α-Al2O3, C-Mg pair (CAl–MgAl), charge +3, spin 3/2, about C1 symmetry, nucleus: O with 3 Al at 1.88 to 2.02 Å, with the most spin by HSE06 (remark: the ground state is unsure) -> p-orbital spin population in the atom's PAW sphere 0.640 electrons
hexagonal La2O3, Si-Zr pair (SiLa–ZrLa), charge +1, spin 1/2, about Cs symmetry, nucleus: O with 1 Si at 1.65 Å, 1 Zr at 2.45 Å and 2 La at 2.62 Å, 2.45 Å from the atom with the most spin by HSE06 (remark: this charge is never the stable one) -> p-orbital spin population in the atom's PAW sphere 0.002 electrons
wurtzite GaN in P63mc, Li on Ga's site next to interstitial Li, charge 0, spin 1/2, about Cs symmetry, nucleus: N with 3 Ga at 1.94 to 1.97 Å and 1 Li at 1.96 Å, with the most spin by HSE06 -> p-orbital spin population in the atom's PAW sphere 0.501 electrons
β-Ga2O3, Cl-Li pair (ClO–LiGa), charge +1, spin 1, on the Ga site with 4 O at a mean 1.84 Å and the O site with 3 Ga at a mean 1.91 Å, about Cs symmetry, nucleus: Li with 3 O at 1.78 to 1.84 Å and 1 Cl at 2.24 Å, part of the defect, 1.84 Å from the atom with the most spin by HSE06 -> p-orbital spin population in the atom's PAW sphere -0.002 electrons
B1 MgO, Sc-vacancy pair (ScMg–VMg), charge +2, spin 3/2, about C2v symmetry, nucleus: O with 5 Mg at 2.09 to 2.20 Å, 2.97 Å from the atom with the most spin, mean of 2 alike by HSE06 -> p-orbital spin population in the atom's PAW sphere 0.452 electrons
w-AlN, Hf-Si pair (HfAl–SiAl), charge -1, spin 1/2, about Cs symmetry, nucleus: N with 3 Al at 1.86 to 1.89 Å and 1 Hf at 2.11 Å, 2.11 Å from the atom with the most spin, mean of 2 alike by HSE06 -> p-orbital spin population in the atom's PAW sphere 0.011 electrons
baddeleyite (ZrO2), Pd substitutional on Zr (PdZr), charge +2, spin 1, about C1 symmetry, nucleus: O with 3 Zr at 2.17 to 2.25 Å, 2.61 Å from the atom with the most spin by HSE06 (remark: a lower, rearranged state exists) -> p-orbital spin population in the atom's PAW sphere 0.665 electrons
monoclinic HfO2 in P21/c, N on O's site next to Ti on Hf's site, charge 0, spin 1/2, on the O site with 3 Hf at a mean 2.08 Å, about C1 symmetry, nucleus: O with 1 Ti at 1.87 Å and 2 Hf at 2.12 to 2.19 Å, 2.65 Å from the atom with the most spin by HSE06 (remark: this charge is never the stable one) -> p-orbital spin population in the atom's PAW sphere 0.049 electrons
ZrHfO4 in No. 7, Si-W pair (SiHf–WHf), polar orthorhombic phase, Hf and Zr in alternate (001) planes, charge 0, spin 1, about C1 symmetry, nucleus: O with 1 W at 1.97 Å and 2 Zr at 2.01 to 2.11 Å, 1.97 Å from the atom with the most spin by HSE06 -> p-orbital spin population in the atom's PAW sphere 0.018 electrons
c-BN, C-Si pair (CB–SiB), charge +1, spin 1/2, about Cs symmetry, nucleus: N with 2 B at 1.49 Å and 1 Si at 1.63 Å, 2.07 Å from the atom with the most spin by HSE06 (remark: this charge is never the stable one) -> p-orbital spin population in the atom's PAW sphere 0.095 electrons
beta-Si3N4, Ir substitutional on Si (IrSi), charge -2, spin 1/2, about C1 symmetry, nucleus: N with 3 Si at 1.73 to 1.78 Å, 3.09 Å from the atom with the most spin by HSE06 (remark: the ground state is unsure) -> p-orbital spin population in the atom's PAW sphere 0.026 electrons
wurtzite ZnO in P63mc, Cu on Zn's site next to Li on Zn's site, charge -1, spin 1/2, about Cs symmetry, nucleus: O with 1 Cu at 1.86 Å, 2 Zn at 1.94 Å and 1 Li at 2.03 Å, 1.86 Å from the atom with the most spin by HSE06 -> p-orbital spin population in the atom's PAW sphere 0.094 electrons
α-quartz SiO2, Al-Na pair (Al_Si–Na_i), charge +1, spin 1/2, about C1 symmetry, nucleus: O with 1 Si at 1.61 Å and 1 Al at 1.72 Å, 2.52 Å from the atom with the most spin by HSE06 (remark: HSE06, which gave the structure, may spread the hole too far) -> p-orbital spin population in the atom's PAW sphere 0.223 electrons
cubic Y2O3, Ni substitutional on Y (NiY), charge -1, spin 1, on the Y site with 6 O at a mean 2.28 Å, about S6 symmetry, nucleus: O with 3 Y at 2.22 to 2.29 Å and 1 Ni at 2.24 Å, 2.24 Å from the atom with the most spin, mean of 6 alike by HSE06 -> p-orbital spin population in the atom's PAW sphere 0.029 electrons
quartz-type GeO2, Y substitutional on Ge (YGe), charge +1, spin 1, about C1 symmetry, nucleus: O with 1 Ge at 1.81 Å and 1 Y at 2.44 Å, 2.91 Å from the atom with the most spin by HSE06 (remark: a lower, rearranged state exists; the ground state is unsure) -> p-orbital spin population in the atom's PAW sphere 0.727 electrons